According to PBEsol, a 2D sheet of MgY2H8 has an E_vac − E_VBM of 6.71 eV.
At the PBEsol level, KLiH2S2 in P-4m2 (at 8 GPa) shows a hole eff. mass (directional harmonic avg.) of 1.681 mₑ.